When tetrakis(ethylmethylamido)hafnium adsorbed on a full inhibitor layer of pyridine (bound by pyridine → C5H4N* + ½ H2; 4.7 per nm²), less one molecule per cell, on W (110), bare (1.48 nm² supercell, gas pressure 10 Pa) is calculated with transition-state theory on r2SCAN+rVV10 (remark: not checked against measurements; with estimated vibrations), the log10 of the equilibrium site occupancy (fraction of sites) by the intact molecule at 250 °C, neglecting reactions is -6.5.
We ran rev-vdW-DF2 on the reaction Sc(CH3C(O)CHC(CH2)O)(acac)* → Sc(acac)* + CH3C(O)CHC(CH2)O* on Al/Sc-terminated Al3Sc(111) (acac: acetylacetonate) (remark: this method missed its lab check) and found that its activation energy from the adsorbed reactant is 2.04 eV.
When tetrakis(ethylmethylamido)hafnium adsorbed on a full inhibitor layer of acetylacetone (enol) (bound by Hacac + NH2* → C5H7O2* + NH3; 3.4 per nm²), less one molecule per cell, on amorphous Si3N4 with 4.3 NH2 and 4.3 NH per nm² (1.16 nm² cell, gas at 10 Pa) is calculated with transition-state theory on ωB97M-V//r2SCAN+rVV10 (remark: not checked against measurements; crowded by its periodic images; one patch of a glass that a learned potential made; the slab has a lower form; with estimated vibrations), the log10 of the equilibrium site occupancy (fraction of sites) by the intact molecule at 250 °C, neglecting reactions is -6.5.
When an ordered monolayer of the thiol C8H18S (R-SH → RS* + ½ H2, R = octyl) on bare (0001)-oriented cobalt surface (surface density 4.76 molecules per nm², 1 in each cell) is calculated with rev-vdW-DF2 (remark: not checked against measurements; uncertain by about 0.2 μB), the FM slab spin moment difference, coated minus uncoated is -0.6 μB per molecule.
We ran r2SCAN on a Zn atom (bonded to 4 O; 3.71 Å from the defect) at an O vacancy (charge 0; the missing O was bonded to 4 Zn; nearest metals Zn at 1.6 Å, Zn at 1.7 Å, Zn at 1.7 Å, Zn at 1.9 Å and Zn at 3.7 Å) in amorphous GaZnO_x (Ga/Zn = 1/5) (remark: such values missed their lab check; a learned potential made the glass) and found that its ⁶⁷Zn NQCC (C_Q) is 30.2 MHz and its quadrupolar asymmetry is 0.45.
We ran scalar-relativistic LDA on an isolated neutral S–Zr atom pair (lowest-lying state found, measured from the free-atom dissociation limit) (remark: not checked against measurements) and found that its interaction energy at a separation of 1.1 Å is 71.03 eV, its interaction energy at a separation of 1.2 Å is 44.65 eV, its interaction energy at a separation of 1.3 Å is 27.76 eV, its interaction energy at a separation of 1.4 Å is 15.81 eV, its interaction energy at a separation of 1.5 Å is 7.348 eV and its interaction energy at a separation of 1.6 Å is 1.651 eV.
We ran PBE0-D3(BJ)/SMD//B3LYP-D4 on Si–O scission by 2 HF(aq) in the Si(OH)F₂-OSiH₃ cluster representing SiO₂ (microsolvated by 3 additional H2O, c(preassociated etchant) = 1 mol/L, associative path) (remark: this method missed its lab check) and found that its Gibbs free energy change from the separated reactants to the fourth intermediate (an adduct) at 25 °C is 14.8 kJ/mol, its relative Gibbs energy of intermediate 5 (adduct, 25 °C, separated reactants = 0) is -1.8 kJ/mol, its Gibbs energy of the sixth transition state relative to the separated reactants (Si-O breaks and H transfer, 25 °C) is 27.7 kJ/mol and its Gibbs energy ΔG of the post-reactive complex relative to the reactants at infinite separation (25 °C) is 1.3 kJ/mol.
When the gas-phase DEA pathway of BCl(AsH₃) with BCl⁻ as the ionic fragment and AsH₃ as the neutral fragment is calculated with CCSD(T)//ωB97X-D3(BJ) (remark: not checked against measurements; the neutral has a lower form), the thermochemical onset at 0 K is 0.13 eV.
We ran r2SCAN-D4/SMD//B3LYP-D4 on the aqueous cleavage of the Si-N bond of Si(OH)3-NHSiF3 (a cluster model of silicon nitride) by HF (3 further explicit waters, etchant at 1 mol/L, associative path) (remark: this method missed its lab check; ωB97M-V's Si-N barriers are far below those from measured etch rates) and found that its overall free-energy barrier ΔG‡ (25 °C, largest climb from the reactants or any earlier minimum) is 48.8 kJ/mol and its log10 of the reaction rate per bond in 1/s from the Eyring equation at 25 °C with 1 M etchant is 4.2.
When the second transition state in the aqueous cleavage of the Si-N bond of Si(NHSiH3)2F-NHSiH3 (a cluster model of silicon nitride) by NH2O⁻ (3 further explicit waters, etchant at 1 mol/L, associative path; at this point: H transfer) is calculated with B3LYP-D4/C-PCM, the Si–N distance to the leaving group is 1.916 Å and the abs(ν_imag) is 884 cm^-1.
When Rh(C₂H₄)Cl₂* → RhCl₂* + C₂H₄* on Rh(111) is calculated with harmonic transition-state theory on optB88-vdW//rev-vdW-DF2 (remark: the same calculation in rev-vdW-DF2 missed its lab check on barriers), the log10(kf/s⁻¹) at 200 °C is 8.7, the log10(kf/s⁻¹) at 300 °C is 9.3, the log10(kf/s⁻¹) at 400 °C is 9.8 and the 300 °C reverse rate constant per site at unit coverages, log10(k/s⁻¹) is 9.1.
We ran a collision-limit estimate on r2SCAN-D4//PBE0-D3(BJ) on the gas-phase reaction ZrMe → Zr + Me (remark: not checked against measurements; a ground state's spin is unsure; spin-orbit coupling is treated only roughly) and found that its upper bound on log10(k∞/s⁻¹) at 200 °C is -12.4, its upper bound on log10(k∞/s⁻¹) at 300 °C is -7.6 and its upper bound on log10(k∞/s⁻¹) at 400 °C is -4.1.